Computed values

BaIrIn2 intermetallic (Cmcm, No. 63), (001) surface plane, 8.1 Å thin film by GGA-PBEsol → γ_surf 0.89 J/m^2
(10-10)-oriented Cd6Se5Te surface (P31m, No. 157), 6.5 Å thin film by GGA-PBEsol → γ_surf 0.32 J/m^2
magnesium ruthenium hydride Mg2RuH4 (Cmcm, No. 63), Mn-for-Ru substitution, 1 of 8 replaced by rev-vdW-DF2 → computed gap between the highest occupied and lowest unoccupied levels 0.294 eV
Ti2Pt, (100) film, about 8 Å thick, with Cu for the outermost Pt by HSE06 → E_vac − EF 3.37 eV
BaIr2GaSn (P4/nmm), (100) surface, 4.4 Å film by GGA-PBEsol → E_vac − EF 2.97 eV
In9Ga3SbSe11 (P-62m, No. 189), middle pair by r2SCAN+D3(BJ) → shortest Sb–Sb distance 4.869 Å
WReS4 (Pmmn), sheet, 1 layer by r²SCAN → E_vac − EF 4.45 eV
yttrium silver sulfide YAgS2 (C2, No. 5), (100) surface plane, 10.0 Å thin film by LDA → E_vac − E_VBM 6.10 eV